According to rev-vdW-DF2//r2SCAN+rVV10, the reaction Bi (adatom) + P (top layer) → Bi (top layer) + P (adatom) (an adatom's exchange into the top layer) on clean (110)-oriented InP surface (surface cell area 1.47 nm²) (remark: not checked against measurements) has a reaction energy ΔE of 0.57 eV.
According to scalar-relativistic r2SCAN, a pair of neutral Al and Se atoms in vacuum (lowest-lying state found, rV(r)/(Z_1Z_2) in atomic units) (remark: not checked against measurements) has a ratio of the interatomic potential to the unscreened nuclear Coulomb repulsion at 2 Å of -0.00117.
According to TASK on r2SCAN geometries, Si (Fd-3m) with Sb on 1.85% of the Si sites (9.2×10²⁰ cm⁻³) (periodic array of neutral dopants, at the undoped r2SCAN lattice, no spin-orbit coupling) (remark: not checked against measurements) has an Ω_cell × rms electron–dopant matrix element M_kk′ for k and k′ 1.09 Å⁻¹ apart at 0.14 eV from the band edge of 29 eV Å³.
At the DFT-PBEsol level, boron at the Σ5 (001) twist grain boundary in face-centered cubic iridium (areal solute density 1/0.74 nm⁻²) (remark: the same calculation in r2SCAN missed its lab check) shows a minimum segregation energy over all sites, relative to an interstitial site in bulk Ir (negative if bound) of -1.49 eV.
At the r2SCAN with spin–orbit coupling level, Lu4Rh7Ge6 (No. 229) (r2SCAN-relaxed structure) shows an average Fermi velocity of 3.65 ×10⁵ m/s.
At the DFT (r2SCAN) level, S trapped at a vacancy of Al in nickel monoaluminide (No. 221) (S with 8 Ni and 6 Al neighbors) shows a S vibrational energy ħω (lowest of three modes, frozen host lattice) of 9 meV, a second-lowest of the three local vibrational mode energies of S (host atoms fixed) of 9 meV and a highest S vibrational frequency ħω in the rigid-lattice approximation of 9 meV.
According to HSE06 on r2SCAN+rVV10 geometries, (Y_Hf, V_O) defect pair at the 180° domain wall parallel to (100) in the polar orthorhombic Pca2₁ phase of Hf0.5Zr0.5O2 (unchanged tetragonal pattern, no offset of the polar layers, alternating (001) cation layers, defect complex of charge +1 at (0, 0, 0) and (0.25, -0.25, 0.25) in the nonpolar parent's unit cell, 3-coordinated O site, one complex per 51 Å² of domain wall, wall propagating by O shifts within the same cation tetrahedron) (remark: not checked against measurements; depends on the cell's width) has an intrinsic domain-wall motion barrier (no defect) for the same wall area of 0.297 eV.
At the hybrid DFT (HSE06) level, a Ge dangling bond (backed by two Ge and one Si) near the interface of SiO2 on relaxed Si0.25Ge0.75(001) (0.5 Å into the Si0.25Ge0.75 from interface 2) (remark: one site in one model; shallow levels aren't counted) shows a charge state with minimum formation energy at the Si0.25Ge0.75 VBM of 0.00 e and a stable defect charge state at E_F = E_C of Si0.25Ge0.75 of -1 e.
According to DFT-PBEsol, the silicon vacancy neighboring an arsenic dopant on a silicon site in 4H-silicon carbide (lowest-energy state along the hop path) (remark: a rival form or path lies close; not checked against measurements) has a lowest principal value of the defect elastic dipole, q = +1, Fermi energy at the valence-band maximum (expansion positive) of -26.5 eV, an intermediate principal double-force moment of the defect (elastic dipole, positive = expansive), charge +1, Fermi level at the top of the valence band of -2.4 eV and a largest elastic dipole eigenvalue at charge +1, Fermi energy at the valence-band maximum (positive if the lattice expands) of 1.2 eV.
According to transition-state theory with Eckart tunneling on ωB97M-V//ωB97X-D3(BJ), the gas-phase silylation NbI5 + SiH4 → Nb(SiH3)I4 + HI (remark: not checked against measurements) has a log₁₀[k_∞(100 °C)/(cm³ molec⁻¹ s⁻¹)] of -26.2, a log₁₀[k_∞(200 °C)/(cm³ molec⁻¹ s⁻¹)] of -23.5, a log₁₀[k_∞(300 °C)/(cm³ molec⁻¹ s⁻¹)] of -21.7 and a log₁₀[k_∞(400 °C)/(cm³ molec⁻¹ s⁻¹)] of -20.4.
According to r2SCAN+rVV10, the reaction Si-O + H2O → Si-OH + H-O of one molecule with one Si-O bond in non-crystalline MgSiO3 (for one 1.6 Å Si–O bond chosen for a low-energy transition state, attacked Si bonded to 4 O, leaving O bonded to 1 Si and 3 Mg at 116°, 118° and 139° to that bond) (remark: not checked against measurements; a learned potential made the glass; other bonds change too; the search is unsure in glasses with a metal; counted from a lower form of the glass) has a pre-reactive complex energy relative to the separated reactants (free molecule and empty glass) of -1.22 eV.
According to DFT-PBEsol, the Σ17 [001] symmetric tilt grain boundary on the (530) plane of diamond-type C (remark: not checked against measurements) has a grain boundary energy of 3.715 J/m^2.